First-principles data

Calculations on magnesium metatitanate (MgTiO3) [R3m] with GW (G0W0@PBE) yield a computed band gap E_g of 3.25 eV. Measurements on MgTiO3 (geikielite, R-3) find a band gap of 3.7 eV.
Calculations on Hg4MgSeTe4 [I-4] with r2SCAN meta-GGA yield a computed band gap E_g of 0.15 eV.
With HSE06@PBE, we obtain for AlLu4LiSe8 [F-43m] a computed band gap E_g of 1.47 eV.
With revTPSS, we obtain for NbCrCN [R3m] a computed band gap E_g of 0.00 eV.